DFT results

Within r²SCAN+rVV10//rev-vdW-DF2, Mo(111) with adsorbed cyclo-CH2CH2CHCHCH (remark: the same calculation in rev-vdW-DF2 missed its lab check) is found to have an E_f (vs. CH4(g), H2(g)) of 3.85 eV.

Within RPBE//rev-vdW-DF2, the rhodium acetylacetonate complex Rh(acac)2 adsorbed on Rh(211) (acac: acetylacetonate) (remark: the same calculation in rev-vdW-DF2 missed its lab check) is found to have a ΔEf [Rh(s), CH4(g), H2O(g), H2(g) reference] of 12.62 eV.